YGaI₄ (space group C2/m), ultrathin sheet, 3L / r2SCAN / ionisation energy 5.36 eV
Ag7Sn (space group Immm) / MACE-MPA-0 (machine-learned potential) / atomic volume 18.7 A^3/atom
Ba₂TaS₂Se₂ (space group I4/mmm), (100)-oriented surface, d_slab = 9.5 Å / PBEsol / specific surface energy 0.54 J m⁻²
Hf₄MoGe₃ (space group I4/mcm) / r2SCAN+SOC / electronic density of states near the Fermi level (within about 0.4 eV) 0.491 states/eV per atom
LaNiSi2 (space group R-3m), (11-20) surface, 7.8 Å film / PBEsol / specific surface energy 1.36 J m⁻²
YAgS₂ (space group P3m1), S_Ag⁰, 36-atom cell, chemical potentials of the pure elements / r2SCAN+D3(BJ)-ATM (remark: doubtful: it includes the strain energy of another functional's geometry) / E_form 1.64 eV
TaNb₄Mn₅ (space group P4/mmm) / r2SCAN / a-axis length 3.049 Å / c 15.26 Å / mass density 9.686 g/cm^3 / mean nearest-neighbour (NN) spacing 2.641 Å / minimum interatomic distance 2.639 Å
MnAl₃ (space group P4₂/mnm) / PBEsol+DMFT / largest paramagnetic-state d-shell local moment at long times 0.836 μB / largest instantaneous d-electron local moment 2.014 μB / quasi-particle mass in units of the bare band mass 1.944
hafnium dodecaboride (space group Fm-3m) / PBEsol / atomic volume 7.6 A^3/atom
Ta3Mo4Cr (space group P4/mmm), (110) surface, 6.7 Å film / r2SCAN / specific surface energy 3.00 J m⁻²
WTiO₄ (space group P2₁), (001)-oriented surface, d_slab = 15.2 Å / r2SCAN-L (remark: doubtful: it includes the strain energy of another functional's geometry) / specific surface energy 1.65 J m⁻²
CaNiGa₄ (space group Pmma) / r2SCAN / a-axis length 7.559 Å / lattice constant b 3.967 Å / c 6.885 Å / mass density 6.075 g/cm^3 / mean nearest-neighbour (NN) spacing 2.533 Å / minimum interatomic distance 2.287 Å
A-type terbium(III) oxide, (0001)-oriented surface, d_slab = 11.5 Å / SevenNet-0 (machine-learned potential) / specific surface energy 0.77 J m⁻²
Ca₃Ga₂O₆ (space group I4/mmm) / HSE06 / a-axis length 3.767 Å / c 19.00 Å / mass density 4.381 g/cm^3 / mean nearest-neighbour (NN) spacing 2.001 Å / minimum interatomic distance 1.851 Å
Na₂YInI₆ (space group R3), v_Na⁰ (site 1 of 2), 30-atom cell, chemical potentials of the pure elements / MACE-MPA-0 (machine-learned potential) / E_form 2.18 eV
Na₂Ga₂GeS₆ (space group Fdd2), Pb_Ge, 1/4 substitution / r2SCAN / substitutional energy 1.25 eV